Hf5Ga3H in P63/mcm by DFT-r2SCAN -> ρ<sub>calc</sub> 11.82 g/cm³, decomposition energy ΔE<sub>d</sub> (compound minus competing phases) 47 meV/atom, cohesive energy 5.26 eV per atom, D(E<sub>F</sub>) 0.41 per eV per atom
tetragonal Na<sub>2</sub>CuH<sub>4</sub> in I4/mmm by DFT-r2SCAN -> ρ<sub>calc</sub> 2.65 g/cm³, cohesive energy 2.30 eV per atom, D(E<sub>F</sub>) 0.179 per eV per atom
hexagonal SrZnGe in P6<sub>3</sub>/mmc by r2SCAN+rVV10 -> ρ<sub>calc</sub> 5.19 g/cm³, decomposition energy ΔE<sub>d</sub> (compound minus competing phases) -81 meV/atom, cohesive energy 3.20 eV per atom, D(E<sub>F</sub>) 0.14 per eV per atom
KLa2CuTeS3 in R3m by DFT-r2SCAN -> ρ<sub>calc</sub> 4.48 g/cm³, decomposition energy ΔE<sub>d</sub> (compound minus competing phases) 62 meV/atom, cohesive energy 4.75 eV per atom